Calculated properties

α-cristobalite SiO2(101) with a single-silanol density of 4.9 nm⁻², band of the bend of OH bonded to Si (mixed with the Si-O stretch of OH bonded to Si; motion of the slab's own bonds; 3 modes per cell) at the reacting site before the step O-H* + Si(nPr)(OMe)3 → O-Si(OMe)3* + C3H8, 1.6 nm² cell / GGA-PBEsol (remark: not checked against measurements; rough, from few k-points) / total in-plane IR intensity per cell (both components added): 320 km/mol